Calculated properties

Q: What does ωB97M-V/SMD//B3LYP-D4 give for the aqueous cleavage of the Si-C bond of Si(OH)3-CH2SiH3 (a cluster model of SiC or SiCO) by F⁻ with NH4⁺ (extra explicit H2O: 3, etchant: 1 mol/L, preassociated, mechanism: associative) (remark: this method missed its lab check)?
A: The G(reactant complex) − G(separated reactants) at 25 °C is 15.4 kJ/mol, the activation free energy from the separated reactants to the first transition state (Si–F bond formation) at 25 °C is 49.9 kJ/mol, the ΔG(INT) vs. separated reactants (adduct, 25 °C) is 34.7 kJ/mol, the Gibbs free energy of TS2 (Si–C bond cleavage with H transfer) relative to the separated reactants at 25 °C is 137.0 kJ/mol and the relative Gibbs energy of the post-reaction complex (25 °C, separated reactants as zero) is -59.3 kJ/mol.

Task: estimate the B3LYP-D4/C-PCM result for the fourth transition state in the aqueous cleavage of the Si-N bond of Si(NH2)2F-NH2 (a cluster model of silicon nitride) by OH⁻ (3 further explicit waters, etchant at 1 mol/L, associative path; at this point: Si-N breaks).
Answer: Si–N(leaving group) distance 2.418 angstrom and unsigned wavenumber of the imaginary mode 165 cm-1

Task: estimate the HSE06 (relaxed in HSE06) result for interstitial F in amorphous InGaZnO4 (at a site where it rests at charge -1 as a fluoride ion, with F bonded to In at 2.12 Å, In at 2.12 Å, Fermi level at the conduction band minimum, against ½F2) (remark: a learned potential made the glass; not checked against measurements; one site in one model).
Answer: formation energy at charge -1 -3.51 eV

Task: estimate the transition-state theory on ωB97M-V//PBE0-D3(BJ) result for the gas-phase reaction Ga(nBu)Cl2 → GaHCl2 + C4H8 (C4H8: 1-butene) (remark: not checked against measurements).
Answer: log10 of the high-pressure-limit unimolecular rate constant k∞ in s⁻¹ at 200 °C -6.8, log10 of the high-pressure-limit unimolecular rate constant k∞ in s⁻¹ at 300 °C -3.3 and log10 of the high-pressure-limit unimolecular rate constant k∞ in s⁻¹ at 400 °C -0.8

Task: estimate the rev-vdW-DF2 result for MoOI2* → MoI2* + O* on Mo(110) (remark: this method puts whole depositions too far uphill; a bond is so stretched that an adsorbate may be little more than its pieces).
Answer: ΔE_rxn (species adsorbed separately) -0.53 eV

Q: What does ωB97X-D3(BJ) give for the transition state of the gas-phase reaction Si(CH3)3(N(CH3)2) + Si(NH2)(OSiH3)3 → Si(CH3)3(NH2) + Si(OSiH3)3(N(CH3)2) (singlet path; second reactant: a molecular model of an amino group on oxide; surface modeled: silicon oxynitride)?
A: The Si-N distance (shorter breaking bond) is 1.89 Å, the Si-N Mayer bond order (shorter breaking bond) is 0.93, the Si-N distance (longer breaking bond) is 2.02 Å, the Si-N Mayer bond order (longer breaking bond) is 0.63, the Si-N distance (shorter forming bond) is 1.86 Å and the Si-N Mayer bond order (shorter forming bond) is 0.78.

Q: What does B2GP-PLYP-D3(BJ)//ωB97X-D3(BJ) give for gas-phase Si(NCO)4 fragmentation yielding Si(NCO)3 and NCO (remark: not checked against measurements)?
A: The BDE(0 K) is 5.42 eV.

Task: estimate the CCSD(T)//ωB97X-D3(BJ) result for the gas-phase dissociative electron attachment e⁻ + BH2(OEt) → BH2⁻ + OEt (remark: not checked against measurements; a ground state's spin is unsure; a structure keeps a stray imaginary mode).
Answer: thermodynamic threshold (T = 0 K) 5.77 eV

Task: estimate the r2SCAN+rVV10 result for a Si atom (in C6H14NSi; bonded to N, and to O and 2 Ir of the surface) of reacted SiH3(NiPr2) (split into C6H14NSi (on Ir and O), 2 × H (on Ir) and OH (with O from the slab, with no bond to the surface)) on p(2×2)-O/Ir(111) (0.25 ML, fcc hollow) (adsorbed at an areal density of 0.98/nm²) (remark: other products may be lower).
Answer: Si-N bond distance 1.70 angstrom, bond length between adsorbate Si and surface O 1.64 angstrom, shortest Si(adsorbate)–Ir(surface) bond length 2.36 angstrom, distance from Si to the farthest surface Ir atom bonded to it 2.41 angstrom and Δz above the uppermost heavy atom of the adsorbate-free surface 0.9 angstrom

Q: What does r2SCAN+rVV10 give for wurtzite-structure GaN with 33.3% of its cation sites occupied by In ((0001) growth plane, -2% biaxial strain, one quasi-random Ga32In16N48 simulation cell, free of domain walls) (remark: not checked against measurements)?
A: The e33 is 0.73 C m⁻², the e31 is -0.70 C m⁻², the e15 is -0.48 C m⁻² and the e31,f is -0.91 C m⁻².

Task: estimate the r²SCAN result for one fluorine atom introduced into the amorphous Ta2N structure (mean of the supercells, without zero-point correction) (remark: not checked against measurements; a cell of the glass isn't fully settled; for H in metallic glasses such barriers are mostly above the measured ones; a learned potential made the glass).
Answer: permeability activation energy E_Φ per atom referenced to F2(g) -1.14 eV

Q: What does harmonic transition-state theory on r2SCAN+rVV10//rev-vdW-DF2 give for dissociation of adsorbed CH3NH2 into CH2NH2* and H* on Si-terminated NbSi2(10-12) (remark: the same calculation in rev-vdW-DF2 missed its lab check on barriers)?
A: The log10 of the site-normalized backward rate constant in s⁻¹ at unit coverages, 300 °C is -2.1 and the log10 of the reaction probability per gas-surface collision at 300 °C is -6.1.